[PBEsol on HSE06 geometries] monoclinic zirconium dioxide in #14, Zr-site Tc, charge +2, spin 1/2, about C1 symmetry, nucleus: Tc with 7 O at 1.81 to 2.34 Å, part of the defect and with the most spin (remark: transition-metal guests' couplings missed their lab check; the orbital term is left out, and may be large): A_iso(⁹⁹Tc) = -195 MHz, ⁹⁹Tc dipolar hyperfine constant b (A∥ = a + 2b) = 123 MHz
[DD-PBE0 on HSE06 geometries] β-silicon nitride in #176, Si-site Tc, charge 0, spin 1/2, about Cs symmetry, nucleus: Tc with 4 N at 1.87 to 2.02 Å, part of the defect and with the most spin (remark: transition-metal guests' couplings missed their lab check; the orbital term is left out, and may be large): A_iso(⁹⁹Tc) = -325 MHz, ⁹⁹Tc dipolar hyperfine constant b (A∥ = a + 2b) = -127 MHz